Simulation summary

wurtzite GaN (space group P63mc), interstitial Rh, charge 0, spin 1/2, about C1 symmetry, nucleus: Ga with 4 N at 1.91 to 2.04 Å and 1 Rh at 2.50 Å, 2.5 Å from the atom with the most spin
functional: r²SCAN on HSE06 geometries
CQ(⁶⁹Ga): -19.8 MHz
spin-up minus spin-down electron count in the atom's Voronoi cell: 0.004 electrons

β-Ga2O3 (space group C2/m), C on O's site next to Zn on Ga's site, charge 0, spin 1/2, on the Ga site with 4 O at a mean 1.84 Å and the O site with 3 Ga at a mean 1.87 Å, about C1 symmetry, nucleus: Ga with 4 O at 1.81 to 2.00 Å, 2.85 Å from the atom with the most spin
functional: r²SCAN on HSE06 geometries
CQ(⁶⁹Ga): 43.9 MHz
spin-up minus spin-down electron count in the atom's Voronoi cell: 0.003 electrons